At the HSE06-D3(BJ)//r2SCAN+rVV10 level, the reaction O-H* + InMe3 → O-InMe2* + CH4 (InMe3 = trimethylindium) on amorphous HfO2 with 6.7 OH per nm² (1.19 nm² cell) (remark: r2SCAN+rVV10 missed its lab check on barriers; one patch of a glass that a learned potential made) shows an activation energy from the adsorbed state of 0.54 eV and an E_TS relative to the separated reactants of -0.84 eV.